Calculations on Zn₇S₃Te₄ [Imm2, no. 44] with DFT-r2SCAN yield a hole conductivity effective mass (directional harmonic mean) of 0.289 m_0. With LAK, we obtain for Rb₅KO₂Te [P4/mmm, no. 123] (remark: doubtful) a hole conductivity effective mass (directional harmonic mean) of 2.344 m_0. With DFT-r2SCAN, we obtain for YAgGe₂S₄ [P2/m, no. 10] a hole conductivity effective mass (directional harmonic mean) of 0.265 m_0. With r2SCAN+D4, we obtain for In₃GaAl₂As₆ [P3m1, no. 156] a hole conductivity effective mass (directional harmonic mean) of 0.140 m_0. With HISS+SOC, we obtain for MgZn4S3Te2 [Cm] a hole conductivity effective mass (directional harmonic mean) of 0.371 m_0. Calculations on Na₂ThBr₃Cl₃ [P31m, no. 157] with r2SCAN+D3(BJ) (remark: doubtful) yield a hole conductivity effective mass (directional harmonic mean) of 2.457 m_0. With DFT-PBEsol, we obtain for CaTaVO₆ [Cm, no. 8] (remark: doubtful) a hole conductivity effective mass (directional harmonic mean) of 2.039 m_0. Calculations on Mg3Hf3Ir3In2Ga [Imm2] with DFT-PBEsol (remark: doubtful) yield a hole conductivity effective mass (directional harmonic mean) of 0.581 m_0. With TASK, we obtain for Na₂TeF₆ [P-31m, no. 162] (remark: doubtful) a hole conductivity effective mass (directional harmonic mean) of 3.378 m_0. Calculations on NaIn₂GaF₆ [Fm-3m, no. 225] with MS1 yield a hole conductivity effective mass (directional harmonic mean) of 1.996 m_0. With DFT-PBEsol, we obtain for Na₂GeSeTe [P2₁/m, no. 11] (remark: doubtful) a hole conductivity effective mass (directional harmonic mean) of 0.288 m_0. With DFT-PBEsol, we obtain for Li₃PTeSe₃ [Cm, no. 8] a hole conductivity effective mass (directional harmonic mean) of 0.891 m_0, a Hill shear modulus of 6.60 GPa, a polycrystalline Young's modulus (Hill) of 18.29 GPa, a Poisson's ratio from the Hill-averaged bulk and shear moduli of 0.385 and a polycrystalline longitudinal sound velocity of 3.115 km/s. Calculations on MgYNO [Pmc2₁, no. 26] with vdW-DF3-opt2 (remark: doubtful) yield a hole conductivity effective mass (directional harmonic mean) of 0.526 m_0. With DFT-PBEsol, we obtain for CsLi₂Bi [Pmmn, no. 59] (remark: doubtful) a hole conductivity effective mass (directional harmonic mean) of 0.207 m_0. With DFT-r2SCAN, we obtain for KAgTe [P6₃/mmc, no. 194] a hole conductivity effective mass (directional harmonic mean) of 0.182 m_0. Calculations on InAl3P3Sb [Pmm2] with DFT (LDA) yield a hole conductivity effective mass (directional harmonic mean) of 0.252 m_0.